Computed values

r2SCAN+rVV10 predicts that the (001) AgBi₂F₁₂ surface (P-1) (terminated by F over F and BiF, from the bulk band edges) has an E_vac − E_CBM of 8.78 eV.